Calculated properties

- α-quartz SiO2(0001) at an F density of 9.7 per nm², etch step (*O)SiF3 + Cl2(g) → *OCl + SiClF3(g) (Cl2 breaking the last Si-O back bond; once the site has reacted with 1 HF), 1.44 nm² slab cell: rev-vdW-DF2//r2SCAN+rVV10 (remark: not checked against measurements) adsorption energy of the unreacted molecule (negative = exothermic) -0.18 eV, energy change of reaction, separated reactants to products after desorption 1.33 eV, energy of reaction from the isolated reactants to the adsorbed products, without desorption 1.21 eV, desorption energy of the gaseous reaction product 0.13 eV